Computed values

| compound | symmetry | system | method | vacuum work function [eV] |
|---|---|---|---|---|
| GdY5 | Amm2, #38 | (010) surface, 3.6 Å film | PBEsol | 2.8 |
| Si2CGe | R3m, #160 | (11-20) surface, 5.3 Å film | PBEsol | 5.0 |
| WGe2 | I4/mmm, #139 | (100) surface, 5.0 Å film | PBEsol | 4.8 |
| α-ZrSi | - | (100) surface, 14.0 Å film | PBE | 2.6 |